HgCa2As2 (Cmc21, No. 36); r²SCAN+rVV10 with independent particles and HSE06's gap; linear absorption coefficient at a wavelength of 1310 nm: 0.16 per μm